Simulation summary

With r2SCAN meta-GGA, we obtain for Co substituting for C at the Lomer dislocation in cubic C in Fd-3m, no. 227 (Burgers vector 1/2⟨110⟩, line along ⟨110⟩, glide plane (001), core structure: 5/7 ring, one defect per 10.1 Å of line) (remark: the crystal between the cell's cores is strongly sheared) a distance from Co to its nearest atom (at the core, charge -1) of 1.82 Å, a Löwdin charge of Co (at the core, charge -1) of 0.93 e, a Hirshfeld moment of Co (at the core, charge -1) of 1.42 μB, a distance of its best site from the core's centre (charge -1) of 1.4 Å and an excess Voronoi volume of its best site in the clean core (charge -1) of 29.4 %. Calculations on an extra Co atom in amorphous Ta2O5 (charge +3, mean over cells' lowest sites) with r2SCAN meta-GGA (remark: this method missed its lab check; a learned potential made the glass) yield a distance from Co to its nearest atom of 1.80 Å. With r2SCAN meta-GGA, we obtain for an added Co atom in a-SiCN:H (H content 21 at.%) (charge state +2, averaged over the lowest-energy site in each cell) (remark: this method missed its lab check; the glass is a bond-switching model; the guest binds to a flaw of the glass in some cells) a distance from Co to its nearest atom of 1.84 Å. Calculations on an excess Co atom in non-crystalline GeSe (charge state +1, averaged over the lowest-energy site in each cell) with r2SCAN meta-GGA (remark: this method missed its lab check; a learned potential made the glass; charge or spin leaves the guest in some cells) yield a distance from Co to its nearest atom of 2.29 Å. With GGA-PBEsol, we obtain for substitutional Co on the Zr site at a prismatic ⟨a⟩ edge dislocation in hexagonal Zr in P6$_{3}$/mmc, no. 194 (b = 1/3⟨11-20⟩, line direction [0001], slip plane (1-100), one defect per 10.2 Å of dislocation line) a distance from Co to its nearest atom (in the bulk) of 2.56 Å and a Löwdin charge of Co (in the bulk) of 0.34 e.